r2SCAN+rVV10 gives the reaction Mg* + GeCl4(g) → [1 Ge in Mg's place, with 2 Cl adsorbed]* + MgCl2(g) at a top Mg atom (originally bonded to 5 O) on clean (100) surface of MgO (1.41 nm² surface cell) (remark: not checked against measurements) a reaction energy of the conversion of 0.49 eV. r2SCAN+rVV10 predicts that the reaction La* + AlCl3(g) → [1 Al in La's place]* + LaCl3(g) at a top La atom (originally bonded to 6 O) on pristine hexagonal La$_2$O$_3$(0001) (1.20 nm² surface cell) (remark: not checked against measurements) has a reaction energy of the conversion of 0.91 eV.